DFT results

With MACE-MPA-0+D3(BJ) (machine-learned potential), we obtain for Na4SnO3 (space group Cc) (biaxially strained by -2.4% in the (100) plane, cell otherwise fixed) a strain energy Es of 5.736 meV atom⁻¹ and a direction-averaged in-plane stress σip (positive for tension) of -2.473 GPa.
Calculations on SnGe2Te3 (space group Immm) with vdW-DF-cx yield a theoretical Eg of 0.16 eV.
Calculations on clausthalite (PbSe) with r2SCAN yield a cell parameter a of 6.178 angstrom, a density of 8.062 g/cm³ and a ⟨dNN⟩ of 3.089 angstrom. When it is measured, a = 6.14 Å (cubic) and the density is 8.26 g/cm³ (rock salt).
With LDA, we obtain for Co2Pt5RuSi8 (space group Cm) (remark: doubtful: it includes the strain energy of another functional's geometry) a ΔHf of -0.73 eV per atom.